DFT results

At the HSE06-D3(BJ)//r2SCAN+rVV10 level, bis(ethylcyclopentadienyl)ruthenium adsorbed on a full inhibitor layer of tris(dimethylamino)(methyl)silane (bound by SiMe(NMe2)3 + H* → SiC5H15N2* + C2H7N; 0.7 per nm²) on methylated a-SiO₂ representing SiOCH, with surface densities of 2.8 nm⁻² for Si-CH₃ and 1.4 nm⁻² for OH (1.45 nm² supercell) (remark: not checked against measurements; one patch of a glass that a learned potential made; the slab may have a lower form) shows an E_ads of the molecule (negative = bound) of -0.79 eV.
At the rev-vdW-DF2//r2SCAN+rVV10 level, HfCl4 adsorbed on a full inhibitor layer of 1,3-dimethylimidazol-2-ylidene (bound by IMe → C5H7N2* + ½ H2; 3.4 per nm²), less one molecule per cell, on clean copper (111) surface (1.48 nm² supercell) (remark: not checked against measurements) shows an E_ads of the molecule (negative = bound) of -0.74 eV.
At the HSE06-D3(BJ)//r2SCAN+rVV10 level, bis(cyclopentadienyl)ruthenium adsorbed on a full inhibitor layer of acetic acid (bound by AcOH + NH2* → C2H3O2* + NH3; 4.3 per nm²), less one molecule per cell, on amorphous Si3N4 with 4.3 NH2 and 4.3 NH per nm² (1.16 nm² cell) (remark: not checked against measurements; one patch of a glass that a learned potential made; the slab has a lower form) shows an E_ads of the molecule (negative = bound) of -0.86 eV.
At the rev-vdW-DF2//r2SCAN+rVV10 level, bis(ethylcyclopentadienyl)ruthenium adsorbed on a full inhibitor layer of butylphosphonic acid (bound by BuPO3H2 → PC4H10O3* + ½ H2; 5.4 per nm²), less one molecule per cell, on bare W(110) (1.48 nm² cell) (remark: not checked against measurements; the reference layer relaxed to a lower form) shows an E_ads of the molecule (negative = bound) of -0.50 eV.
According to optB88-vdW//r2SCAN+rVV10, tricarbonyl(cycloheptatriene)molybdenum adsorbed on a full inhibitor layer of aniline (bound by aniline → C6H6N* + ½ H2; 2.6 per nm²) on clean molybdenum (110) surface (1.54 nm² supercell) (remark: not checked against measurements; its electronic state is in doubt) has an E_ads of the molecule (negative = bound) of -0.82 eV.
At the optB88-vdW//r2SCAN+rVV10 level, H2 adsorbed on amorphous Al2O3 with 7.2 OH per nm², carrying the product of Mo(cht)(CO)3 → Mo(cht)(CO)2* + CO (1.11 nm² cell) (remark: not checked against measurements; one patch of a glass that a learned potential made; the slab has a lower form) shows an E_ads of the molecule (negative = bound) of -0.17 eV.
According to r2SCAN+rVV10, HfCl4 adsorbed on a full inhibitor layer of ethanol (bound by EtOH → C2H5O* + ½ H2; 5.7 per nm²) on bare Ru(0001) (1.57 nm² cell) (remark: not checked against measurements; it binds more strongly between the inhibitors) has an E_ads of the molecule (negative = bound) of -0.22 eV.
At the r2SCAN+rVV10 level, H2O adsorbed on a full inhibitor layer of butanethiol (bound by BuSH + OH* → C4H9S* + H2O; 3.0 per nm²) on hydroxylated monoclinic ZrO₂(1̄11) with 4.5 bridging OH nm⁻² (1.33 nm² supercell) (remark: this method missed its lab check on layers' densities and losses) shows an E_ads of the molecule (negative = bound) of -0.92 eV.